ωB97M-V/C-PCM//B3LYP-D4 gives Al–N bond cleavage in Al(OH)2(H2O)-NHAl(OH)2(H2O) (a cluster model of AlN) by H2SO4 in aqueous solution (1 M pre-complexed etchant, +3 explicit H2O, new metal-ligand bond forms first) (remark: this method missed its lab check; the metal has fewer neighbors than in many solids, so may react far more easily than its film; the metal may hold too few waters; ωB97M-V's barriers on metals are below measured ones; forms with a further bridge, which can be much lower, were left out) an activation free energy at 25 °C (largest rise from the reactants or any earlier minimum) of 82.2 kJ mol⁻¹ and a log10 of the per-bond transition state theory rate in s⁻¹ at 25 °C with 1 M preformed etchant complex of -1.6.

LC-ωPBE-D3(BJ)/SMD//B3LYP-D4 gives the aqueous cleavage of the Si-O bond of Si(OSiH3)2(O⁻)-OSiH3 (a cluster model of SiO2 in an alkali) by OH⁻ (associative pathway, 3 additional explicit waters, etchant concentration 1 mol/L) (remark: this method missed its lab check; continuum solvation is poor at so high a charge) an activation free energy at 25 °C (largest rise from the reactants or any earlier minimum) of 81.6 kJ mol⁻¹ and a log10 of the pseudo-first-order Eyring rate constant per bond in s⁻¹ at 25 °C and 1 mol/L etchant of -1.5.

ωB97M-V/C-PCM//B3LYP-D4 predicts that the reaction of H3PO4(aq) with the low-k SiOCH model cluster Si(CH3)(OH)2-OSiH3 that cleaves the Si–O bond (2 extra explicit H2O, [etchant] = 1 M, associative alternative to the lowest pathway found) (remark: this method missed its lab check) has an activation free energy at 25 °C (largest rise from the reactants or any earlier minimum) of 87.1 kJ mol⁻¹.

ωB97M-V/C-PCM//B3LYP-D4 gives the aqueous cleavage of the Si-N bond of SiF3-NHSi(NH2)3 (a cluster model of silicon nitride) by H3PO4 (3 further explicit waters, etchant at 1 mol/L, an alternative to the lowest path found, associative path) (remark: this method missed its lab check; ωB97M-V's Si-N barriers are far below those from measured etch rates) an activation free energy at 25 °C (largest rise from the reactants or any earlier minimum) of 46.6 kJ mol⁻¹.

ωB97M-V/SMD//B3LYP-D4 gives the wet-etch step in which aqueous HF2⁻ breaks the Si-Ge bond of the SiGe cluster model Si(OH)2F-GeH3 (associative pathway, 3 additional explicit waters, etchant concentration 1 mol/L) (remark: this method missed its lab check; ωB97M-V's barriers for Ge and SiGe are far above those from measured etch rates) an activation free energy at 25 °C (largest rise from the reactants or any earlier minimum) of 40.6 kJ mol⁻¹, a log10 of the pseudo-first-order Eyring rate constant per bond in s⁻¹ at 25 °C and 1 mol/L etchant of 5.7 and a log_10 of the per-bond second-order Eyring rate constant (M⁻¹ s⁻¹) at 25 °C in the dilute limit of 5.7.

ωB97M-V/SMD//B3LYP-D4 predicts that the aqueous Ti(OH)3-OTi(OH)3 + HF + H3O⁺ reaction (Ti–O cleavage, TiO2 cluster model) (3 additional explicit water molecules, 1 M pre-associated etchant, alternative to the lowest pathway found, incoming group binds to the metal first) (remark: this method missed its lab check; the metal has fewer neighbors than in many solids, so may react far more easily than its film; the metal may hold too few waters; ωB97M-V's barriers on metals are below measured ones; forms with a further bridge, which can be much lower, were left out) has an activation free energy at 25 °C (largest rise from the reactants or any earlier minimum) of 57.3 kJ mol⁻¹.

PBE0-D3(BJ)/SMD//B3LYP-D4 gives Si–O bond cleavage in Si(OH)2F-OSi(OH)3 (a cluster model of SiO2) by H3PO4 in aqueous solution (associative pathway, 4 additional explicit waters, etchant concentration 1 mol/L) (remark: this method missed its lab check) an activation free energy at 25 °C (largest rise from the reactants or any earlier minimum) of 56.1 kJ mol⁻¹ and a log10 of the pseudo-first-order Eyring rate constant per bond in s⁻¹ at 25 °C and 1 mol/L etchant of 3.0.

LC-ωPBE-D3(BJ)/SMD//B3LYP-D4 predicts that silicon–chlorine bond cleavage by HF in aqueous media on a halogen-etched silicon surface modeled as a Si(SiH3)3–Cl cluster (no further explicit waters, etchant at 1 mol/L, direct path with no adduct) (remark: this method missed its lab check) has an activation free energy at 25 °C (largest rise from the reactants or any earlier minimum) of 166.7 kJ mol⁻¹ and a log10 of the pseudo-first-order Eyring rate constant per bond in s⁻¹ at 25 °C and 1 mol/L etchant of -16.4.

PBE0-D3(BJ)/SMD//B3LYP-D4 gives water-induced Si-C bond scission in the Si(OH)3-CH2SiH3 cluster model of SiC or SiCO in aqueous solution (6 further explicit waters, in pure water, an alternative to the lowest path found, dissociative path) (remark: this method missed its lab check; rough, as a constrained structure stands in for a saddle) an activation free energy at 25 °C (largest rise from the reactants or any earlier minimum) of 173.0 kJ mol⁻¹.

PBE0-D3(BJ)/SMD//B3LYP-D4 gives F⁻-mediated splitting of InCl2(H2O)-OIn(OH)2(H2O) (In2O3 model cluster) at its In–O bond under aqueous conditions (3 additional explicit water molecules, 1 M etchant, pathway in which the metal first binds the incoming group) (remark: this method missed its lab check; the metal has fewer neighbors than in many solids, so may react far more easily than its film; the metal may hold too few waters; ωB97M-V's barriers on metals are below measured ones; forms with a further bridge, which can be much lower, were left out) an activation free energy at 25 °C (largest rise from the reactants or any earlier minimum) of 36.9 kJ mol⁻¹ and a log10 of the pseudo-first-order Eyring rate constant per bond in s⁻¹ at 25 °C and 1 mol/L etchant of 6.3.

LC-ωPBE-D3(BJ)/SMD//B3LYP-D4 gives Zr–O bond cleavage by F⁻ in the zirconium silicate cluster model Zr(OSiH3)2(OH)-OSiH3 in aqueous solution (3 additional explicit water molecules, 1 M etchant, pathway in which the metal first binds the incoming group) (remark: this method missed its lab check; the metal has fewer neighbors than in many solids, so may react far more easily than its film; the metal may hold too few waters; ωB97M-V's barriers on metals are below measured ones; forms with a further bridge, which can be much lower, were left out) an activation free energy at 25 °C (largest rise from the reactants or any earlier minimum) of 52.0 kJ mol⁻¹ and a log10 of the pseudo-first-order Eyring rate constant per bond in s⁻¹ at 25 °C and 1 mol/L etchant of 3.7.

PBE0-D3(BJ)/SMD//B3LYP-D4 predicts that the aqueous cleavage of the Ge-Ge bond of GeH3-GeH3 (a cluster model of germanium) by water (helped by NH3) (3 further explicit waters, etchant at 1 mol/L, direct path with no adduct) (remark: this method missed its lab check; ωB97M-V's barriers for Ge and SiGe are far above those from measured etch rates) has an activation free energy at 25 °C (largest rise from the reactants or any earlier minimum) of 127.5 kJ mol⁻¹ and a log10 of the pseudo-first-order Eyring rate constant per bond in s⁻¹ at 25 °C and 1 mol/L etchant of -9.5.